{"formula": "perovskite strontium hafnium sulfide", "sg": "Pnma", "case": "(100) slab", "xc": "r2SCAN", "surface energy per unit area [J/m²]": 0.65}